DFT results

ωB97M-V/SMD//B3LYP-D4 predicts that the aqueous cleavage of the Ge-O bond of Ge(GeH3)3-OH (a cluster model of germanium) by F⁻ (3 further explicit waters, etchant at 1 mol/L, associative path) (remark: this method missed its lab check; no saddle was found, so a constrained structure stands in for it) has an electronic energy of the first transition state relative to the separated reactants (Ge-F forms) of 1.7 kJ/mol.
ωB97M-V/SMD//B3LYP-D4 predicts that the aqueous cleavage of the Si-Si bond of SiF3-SiH2CH3 (a cluster model of carbon-doped silicon) by F⁻ (associative pathway, 3 additional explicit waters, etchant concentration 1 mol/L) (remark: this method missed its lab check; no saddle was found, so a constrained structure stands in for it) has an electronic energy of the first transition state relative to the separated reactants (Si-F forms) of -27.8 kJ/mol.
ωB97M-V/SMD//B3LYP-D4 gives the aqueous cleavage of the Si-Si bond of SiF3-SiH(SiH3)2 (a cluster model of silicon) by OH⁻ (3 further explicit waters, etchant at 1 mol/L, associative path) (remark: this method missed its lab check; no saddle was found, so a constrained structure stands in for it) an electronic energy of the first transition state relative to the separated reactants (Si-O forms and H transfer) of -31.3 kJ/mol.
ωB97M-V/SMD//B3LYP-D4 gives the attack of aqueous HBr that severs the Zn–O bond of Zn(OH)(H2O)2–OZn(OH)(H2O)2 (a molecular model of indium, gallium, zinc or tin oxides such as IGZO or ITO) (1 M pre-complexed etchant, +3 explicit H2O, new metal-ligand bond forms first) (remark: this method missed its lab check; includes the metal's uptake of water; the metal may hold too few waters; forms with a further bridge, which can be much lower, were left out) an electronic energy of the first transition state relative to the separated reactants (Zn-Br forms) of -126.3 kJ/mol.
ωB97M-V/SMD//B3LYP-D4 predicts that Si–Si bond cleavage by aqueous NH2O⁻ at the (100)-like SiF2-Si edge site of the H-terminated Si10 cage cluster (associative pathway, 3 additional explicit waters, etchant concentration 1 mol/L) (remark: this method missed its lab check; no saddle was found, so a constrained structure stands in for it) has an electronic energy of the first transition state relative to the separated reactants (Si-O forms) of -36.2 kJ/mol and an electronic energy of the fourth transition state relative to the separated reactants (Si-Si breaks) of -122.1 kJ/mol.
ωB97M-V/SMD//B3LYP-D4 predicts that the GeH2(SiH3)-SiH3 + H2O2 reaction in water (Ge–Si bond oxidation, cluster model of SiGe) (4 more waters included explicitly, 1 mol dm⁻³ etchant, oxidation proceeds stepwise) (remark: this method missed its lab check; no saddle was found, so a constrained structure stands in for it) has an electronic energy of the first transition state relative to the separated reactants (Si-O forms) of 48.5 kJ/mol.
ωB97M-V/SMD//B3LYP-D4 predicts that the Si-N hydrolysis step in acidic wet etching of SiCN (modeled by the SiF3-N(CH3)SiH3 cluster) with aqueous H3O⁺ (associative pathway, 3 additional explicit waters, etchant concentration 1 mol/L) (remark: this method missed its lab check; no saddle was found, so a constrained structure stands in for it) has an electronic energy of the first transition state relative to the separated reactants (Si-O forms) of -4.1 kJ/mol and an electronic energy of the fourth transition state relative to the separated reactants (Si-N breaks) of -38.9 kJ/mol.